When Ba substituting for Sr in SrBi2O4 (C2/m) (1 in 4) is calculated with r2SCAN+D3(BJ)-ATM, the substitution energy is 0.26 eV.
When a Nᵢ⁰ center in La₅Pb₃S (P6₃/mcm) (36-atom cell, from the pure elements) is calculated with DFT (PBEsol), the formation energy is -1.11 eV.
When a Seᵢ⁰ center in HfPt₄Se₁₀ (P-3m1) (45-atom cell, from the pure elements) is calculated with r2SCAN+D3(BJ)-ATM, the formation energy is 1.36 eV.
When CdSn3Se4 (R-3m) is calculated with HSE06 hybrid DFT, the theoretical smallest direct gap is 0.146 eV.
We ran HSE06 hybrid DFT on a Nb_{Hf}⁰ center in Hf₂NbC₃ (P-3m1) (24-atom cell) and found that its density of states within about 0.4 eV of the Fermi level is 0.201 states/eV per atom.
When a neutral P vacancy (next to 3 As, 3 Nb and 2 Ta) in Ta2Nb2As5P3 (Cm) (36-atom cell) is calculated with MS0, the theoretical gap between filled and empty levels is 0.000 eV.
We ran HSE06 hybrid DFT on a Sr_{La} center in BaLaCuSe₃ (Pnma) (1 in 8) and found that its theoretical widest gap near the Fermi level is 1.951 eV and its theoretical gap between filled and empty levels is 0.000 eV.
When the LaY₂Sc₂ (101) surface (P4/mbm) (11.5 Å film) is calculated with AM05, the theoretical band gap is 0.00 eV.
When Pt₄I₃Br₉ (P1) is calculated with r2SCAN meta-GGA, the density is 6.540 g/cm³, the mean distance to the nearest neighbour is 2.498 Å, the lattice constant a is 6.636 Å, the lattice constant b is 6.637 Å, the lattice constant c is 12.75 Å and the mean distance from I to its 2 nearest neighbours is 2.624 Å.
When a Nb_{Ru}⁰ center (site 1 of 3) in Nb₂Ru₃Ni₃Al₄ (P1) (36-atom cell) is calculated with r2SCAN meta-GGA, the mean outward shift of the defect site's first shell of neighbours is 0.033 Å and the largest shift of a host atom is 0.100 Å.
We ran r2SCAN+D3(BJ)+SOC on the Y₃PtAl₃Ge₂ (10-10) surface (P-62m) (6.0 Å film) and found that its work function is 3.16 eV.
When a V_{Ni}⁰ center in Ca₂NiC₂ (P-3m1) (30-atom cell) is calculated with r2SCAN meta-GGA, the mean outward shift of the defect site's first shell of neighbours is 0.033 Å and the largest shift of a host atom is 0.047 Å.
When BaRhAl₆ (P4/mmm) is calculated with optPBE-vdW, the density of states within about 0.4 eV of the Fermi level is 0.396 states/eV per atom.
We ran PET-OMAD-S (machine-learned potential) on a neutral N interstitial in RuRhAl12 (Amm2) (28-atom cell, from the pure elements) (remark: doubtful) and found that its formation energy is -1.57 eV.
When the Hf₃Ti₂C₅ (010) surface (Immm) (9.0 Å film) is calculated with optB88-vdW (remark: doubtful: it includes the strain energy of another functional's geometry), the surface energy is 2.05 J/m2.
We ran rev-vdW-DF2 on Hf₅Se₇Te₃ (P3m1) and found that its density of states within about 0.4 eV of the Fermi level is 0.203 states/eV per atom.
We ran HSE06 hybrid DFT on the KLiS (100) surface (P4/nmm) (4.3 Å film) and found that its ionization potential is 3.64 eV.
We ran r2SCAN meta-GGA on Ti₄Co₃IrAs₄ (P-43m) and found that its volume is 15.1 Å³/atom.
When double perovskite LiLa₂NbO₆ is calculated with OFR2, the electron effective mass is 2.13 m_e.
When V₃Rh₇ (C2/m) is calculated with HSE06 hybrid DFT, the theoretical band gap is 0.00 eV.
We ran PBEsol+DMFT on a neutral Hf-on-Nb antisite in Hf2NbCr2C5 (R3m) (40-atom cell) and found that its largest lasting moment of a d shell in the paramagnet is 1.176 μB and its largest instantaneous moment of a d shell is 2.211 μB.
When SrMgGa₄ (P6/mmm) is calculated with SevenNet-0 (machine-learned potential), the lowest optical phonon at the zone centre (negative if imaginary) is 45.06 cm⁻¹.
When a (110) film of La2AgCu (about 8 Å thick) is calculated with v2-sregTM, the work function is 3.08 eV.
We ran r2SCAN meta-GGA on a neutral Nb vacancy in TiNbWN3 (P-6) (36-atom cell) and found that its density of states within about 0.4 eV of the Fermi level is 0.183 states/eV per atom.